Computed values

The ligand transfer F* + HI → I* + HF, which hands I to a top Hf atom (originally bonded to 6 F) on amorphous HfF4 (1.39 nm² cell) was studied in r2SCAN+rVV10 (remark: one site of one small amorphous model), where its bond length of the newly formed I–Hf bond in the product state equals 2.68 Å.